Calculated properties

TPSS run on rhombohedral SnZnTe2 [R3m], 2D slab, 1 layer thick (remark: doubtful) finished: ionization energy = 4.81 eV
DFT (PBE) run on diamond cubic Si [Fd-3m], C substituting for Si, 1.85% C finished: lattice constant a = 5.429 Å, mean distance from the doped site to its 4 nearest neighbours = 2.040 Å, change in volume per atom = -2.182 %
DFT (PBE) run on hexagonal Hf3Nb2Ga3 [P6_3/mcm] finished: density of states within about 0.4 eV of the Fermi level = 0.537 states/eV per atom
MACE-MPA-0+D3(BJ) (machine-learned potential) run on monoclinic W2Mo2Se7Te [Pm] finished: lowest optical phonon at the zone centre (negative if imaginary) = 59.18 cm⁻¹
DFT-LDA run on NbWS4, point defect v_S× (next to 2 Nb and 1 W) in a sheet, cell size N_atoms = 36 finished: height between the outermost atoms = 3.187 Å, mean outward shift of the defect site's first shell of neighbours = 0.000 Å, largest shift of a host atom = 0.090 Å
optB88-vdW run on rhombohedral ordered GaTe0.5Se0.5 [R3m], 2D slab, N = 3 layers finished: hole mass (harmonic mean over directions) = 1.176 m_e
MACE-MPA-0 (machine-learned potential) run on K2TaNbO6 [R3m] finished: volume = 13.4 Å³/atom
DFT (PBE) run on trigonal MnFeNi [P3m1], (11-20) surface, film 6.1 angstroms in thickness (remark: doubtful) finished: density of states within about 0.2 eV of the Fermi level = 1.633 states/eV per atom
optB88-vdW run on orthorhombic SrCdPI [Pmm2], point defect In_Cd, sublattice concentration 1/8 (remark: doubtful: it includes the strain energy of another functional's geometry) finished: substitution energy = 0.57 eV
rVV10 run on SiCO4, (010)-oriented film, thickness ≈ 8 Å, indices referred to the ordered cell finished: electron affinity = 3.13 eV
MACE-MPA-0 (machine-learned potential) run on rutile IrO2, (001) surface, film 9.5 angstroms in thickness finished: surface energy = 2.20 J/m2
DFT (PBE) run on trigonal In3AlGa2N6 [P31m], (10-10) surface, film 5.1 angstroms in thickness finished: surface energy = 1.29 J/m2
PET-OMat-S (machine-learned potential) run on monoclinic RuNiSi2 [P2_1] finished: lowest optical phonon at the zone centre (negative if imaginary) = 133.4 cm⁻¹
SevenNet-l3i5 (machine-learned potential) run on tetragonal ordered Ti0.5Zr0.5O2 [I4_1/a] finished: energy of formation = -3.17 eV/atom; vs experiment: ZrTiO4 (Pbcn): formation enthalpy = -2024.1 kJ/mol, or -3.4964 eV/atom (298 K)
DFT (PBE) run on tetragonal Na6PbO5 [I4mm], (100) surface, film 3.9 angstroms in thickness finished: mean distance to the nearest neighbour = 2.160 Å, distance between the film's outermost nuclei = 3.252 Å, shortest distance between two atoms = 2.078 Å
DFT (PBEsol) run on InTe [Fm-3m], (110) surface, 4.4 Å film finished: work function = 4.62 eV
r²SCAN+rVV10 run on BaLa2HfO6, (001)-oriented film, ~9 Å thick, indexed on the ordered crystal's axes, outermost La replaced by Sc finished: electron affinity = 2.00 eV
SevenNet-l3i5 (machine-learned potential) run on FeAsS [P21/c], (010) surface, 14.0 Å film finished: surface energy = 1.00 J/m2
PW91 run on rhombohedral Al2NP [R3m], (11-20) surface, film 3.4 angstroms in thickness finished: electron affinity = 3.04 eV
PET-OMat-S (machine-learned potential) run on hexagonal CoAg2Sn2 [P-6m2], (11-20) surface, film 4.4 angstroms in thickness finished: surface energy = 0.77 J/m2
DFT (PBE) run on CaC2-type SrC2, (110) surface, film 14.6 angstroms in thickness finished: ionization energy = 4.62 eV
DFT-LDA run on trigonal InBP2 [P3m1], point defect B_P× (3-fold site), cell size N_atoms = 36 finished: density of states within about 0.4 eV of the Fermi level = 0.136 states/eV per atom
DFT (PBEsol) run on Ba2ZrSnO6 [Fm-3m], N substituting for O, 1 in 24 finished: net spin moment of the cell = 1 μB, largest spin moment on one atom = 0.473 μB
PET-OMAD-S (machine-learned potential) run on orthorhombic SnGeSi4 [C222_1] finished: energy of formation = 0.08 eV/atom
PET-OMAD-S (machine-learned potential) run on rhombohedral HfNbC2 [R-3m], (10-10) surface, film 3.7 angstroms in thickness finished: surface energy = 3.00 J/m2
DFT (PBE) run on CoNi2Si6 [I4/mmm], (100) surface, 3.8 Å film finished: surface energy = 1.40 J/m2
DFT (PBE) run on monoclinic Sc2TaNbO8 [P2], point defect Cu_i×, cell size N_atoms = 24 finished: net spin moment of the cell = 1 μB, largest spin moment on one atom = 0.176 μB
HSE06@PBE run on cubic CsRbPtCl6 [F-43m], (110) surface, film 7.4 angstroms in thickness finished: computed smallest direct gap = 3.577 eV
r2SCAN meta-GGA run on monoclinic HfSnGe4Si2O16 [Cm] finished: mean distance from Sn to its 6 nearest neighbours = 2.040 Å, mean distance from Hf to its 6 nearest neighbours = 2.037 Å
r2SCAN meta-GGA run on B20 NiSi [P2_13], (001) surface, film 11.2 angstroms in thickness finished: surface energy = 0.87 J/m2
DFT (PBE) run on rhombohedral Ga3Al2P3As2 [R3m], (11-20) surface, film 7.8 angstroms in thickness finished: electron affinity = 4.25 eV
DFT-LDA run on trigonal SnSi5C6 [P3m1], point defect v_C× (site 3 of 6), cell size N_atoms = 48 (remark: doubtful: the moment doesn't fit the electron count, so bands are partly filled on this k-mesh) finished: net spin moment of the cell = 0.867 μB, largest spin moment on one atom = 0.353 μB